Computed values

NbCr2InB4 (Pmmm), on the lattice of VCr2InB4 | r2SCAN meta-GGA | mean NN distance 1.994 Å | average distance from the Nb site to its 12 nearest neighbors 2.340 Å
La2Ni4ZnGa3 (P-4m2), +2.4% uniaxial strain along [110], other dimensions held | r2SCAN meta-GGA | mean NN distance 2.590 Å | shortest Zn nearest-neighbour distance 2.474 Å | maximum first-shell Zn–neighbour separation r$_{max}$ 2.474 Å
VAu$_2$ (Cmcm), +3.6% equibiaxial strain in (010), other strain components zero | DFT (PBEsol) | mean NN distance 2.775 Å | shortest Au nearest-neighbour distance 2.775 Å | maximum first-shell Au–neighbour separation r$_{max}$ 2.948 Å
ordered MoIn$_{0.5}$Ga$_{0.5}$O$_4$ (Imm2), applied [001]–[010] shear of +1.5% | r2SCAN meta-GGA | mean NN distance 1.960 Å | shortest Mo nearest-neighbour distance 1.873 Å | maximum first-shell Mo–neighbour separation r$_{max}$ 2.049 Å
MnNbZn$_4$ (F-43m), at the lattice parameters of TiNbZn$_4$ | r2SCAN meta-GGA | mean NN distance 2.642 Å | average distance from the Mn site to its 16 nearest neighbors 2.965 Å
PtCu (C2), -3.6% equibiaxial strain in (100), other strain components zero | r2SCAN meta-GGA | mean NN distance 2.537 Å | shortest Cu nearest-neighbour distance 2.524 Å | maximum first-shell Cu–neighbour separation r$_{max}$ 2.708 Å
FeWO$_4$Cl (Pmmn), up-up-down-down antiferromagnetic order | rev-vdW-DF2 | mean NN distance 1.877 Å
FePd2Zn (I4/mmm), spins 90° spiral | DFT (PBEsol) | mean NN distance 2.635 Å